Computed values

HSE06 (33% exact exchange in cubic BN) with charge corrections run on BAs with Be impurities at 10^18.73 cm⁻³, grown at 900 °C under conditions corresponding to 0.5 on a scale from anion-poor (0) to anion-rich (1) finished: EA − EV = 0.0488 eV
r2SCAN run on CuInSe2:Zn (N_Zn = 10^19 cm⁻³, T_growth = 850 °C, anion share = 0.85, Cu share = 1) finished: EA − EV = 0.0386 eV, log10 of the solid solubility limit in atoms/cm³ = 21.35, dopant chemical potential relative to saturation = -0.576 eV